DFT results

At the r2SCAN level, intermetallic CoGa$_{4}$Al (No. 140) (remark: metallic, and in good metals electrons carry most of the heat) shows a κ$_{e}$ (Wiedemann–Franz, 300 K) of 8.2 W/(m K), a Pugh ratio (K/G) of 2.38, a longitudinal sound velocity of 4.90 km/s, a speed of sound (transverse waves) of 2.54 km/s, a Debye velocity of 2.85 km/s, a Debye temperature θ$_{D}$ of 341 K and a minimum lattice contribution to the thermal conductivity of 0.90 W/(m K).
According to r²SCAN+rVV10, intermetallic BaTi$_{3}$Bi$_{4}$ (No. 69) has a DOS at the Fermi level (SOC included) of 0.37 per eV per atom.
According to r2SCAN, Y4Zn2S (C2/m) has a product of resistivity and electron mean free path along the least favourable axis of 141 ×10⁻¹⁶ Ω m².
According to r2SCAN, HgH$_{2}$P$_{4}$O$_{12}$ (No. 14) has an average volume of mercury atoms by Bader partitioning of 18.2 Å³, an average volume of hydrogen atoms by Bader partitioning of 1.2 Å³, an average volume of phosphorus atoms by Bader partitioning of 2.9 Å³ and an average volume of oxygen atoms by Bader partitioning of 16.8 Å³.
At the r2SCAN level, La$_{2}$C$_{2}$O (No. 15) shows a product of resistivity and electron mean free path along the least favourable axis of 307 ×10⁻¹⁶ Ω m².
At the r2SCAN level, SrCuScTeS2 (Cmcm) shows a m$_{h}$* along a of 0.19 m_0 and a hole effective mass along c of 0.80 m_0.
According to r2SCAN, intermetallic La$_{2}$MgPd (No. 123) has an electric field gradient (EFG) V$_{zz}$ at lanthanum nuclei of 2.66 ×10²¹ V/m², an EFG asymmetry (La) of 0.00, an abs(C$_{Q}$) for La of 13.3 MHz, a frequency of the uppermost La NQR line of 2.84 MHz, an electric field gradient (EFG) V$_{zz}$ at magnesium nuclei of 0.39 ×10²¹ V/m² and an EFG asymmetry (Mg) of 0.00.
According to r2SCAN, Rh$_{2}$SrSiAs (No. 107) has an elastic stiffness constant C$_{11}$ of 189 GPa, an elastic stiffness constant C$_{12}$ of 62.3 GPa, an elastic stiffness constant C$_{13}$ of 56.3 GPa, an elastic stiffness constant C$_{33}$ of 74.6 GPa, an elastic stiffness constant C$_{44}$ of 67.5 GPa and an elastic stiffness constant C$_{66}$ of 80.0 GPa.
At the r2SCAN level, YSc3As4 (Cmmm) shows an absorption cross section per unit volume of a small sphere in water from 400 to 700 nm of 12 μm²/μm³ and an absorption cross section per unit volume of a small sphere in water from 700 to 1350 nm of 3.7 μm²/μm³.
At the r2SCAN level, Na$_{6}$P$_{4}$O$_{10}$·4H$_{2}$O (No. 2) shows an energy above the ground-state hull of 72 meV per atom, a cohesive energy of the solid of 4.22 eV atom⁻¹ and a mass density of 2.29 g/cm3.
At the r2SCAN level, LaRhPdAl2 (P4/nmm) shows a N(E$_{F}$) of 0.50 per eV per atom.
At the r²SCAN with spin–orbit coupling level, C6H24Br2N4O2 (P21/c) shows a spin-orbit-induced spin splitting in the valence band of 0.00 meV, a spin-splitting parameter α of the valence band of 0.00 eV Å, a conduction-band spin splitting Δ$_{c}$ of 0.00 meV and a SOC-induced spin-splitting parameter α (conduction band) of 0.00 eV Å.